DD-PBE0 on HSE06 geometries gives S_As–V_Ga in AsGa (charge 0, spin 1, about Cs symmetry, nucleus: As with 3 Ga at 2.44 to 2.47 Å, 3.61 Å from the atom with the most spin) (remark: the ground state is unsure; the isotropic part lacks core polarization) a ⁷⁵As isotropic hyperfine coupling constant a_iso of 207 MHz and a ⁷⁵As dipolar hyperfine coupling A_dip (A∥ = A_iso + 2A_dip) of 36.5 MHz.